When a (110)-oriented D03 TaW<sub>3</sub> surface is calculated with r2SCAN+rVV10, the surface energy per unit area is 3.75 J/m2.